Computed values

Compound  Symmetry  Case  Method  Remark  Isotropic ⁴³Ca hyperfine coupling a [MHz]  Axial ⁴³Ca hyperfine coupling b (A∥ = a + 2b) [MHz]
beta-Ga2O3  C2/m  Ca on Ga's site next to Sn on Ga's site, charge +1, spin 1/2, on the Ga site with 6 O at a mean 2.00 Å and the Ga site with 6 O at a mean 2.00 Å, about C1 symmetry, nucleus: Ca with 6 O at 2.12 to 2.32 Å, part of the defect, 2.3 Å from the atom with the most spin  r2SCAN on HSE06 geometries  the isotropic part lacks core polarization  2.56  -0.38
AlN  -  Ca_Al–B_Al center, charge 0, spin 1/2, about Cs symmetry, nucleus: Ca with 4 N at 2.19 to 2.26 Å, part of the defect, 3.0 Å from the atom with the most spin  PBEsol on HSE06 geometries  the isotropic part lacks core polarization  0.30  -0.43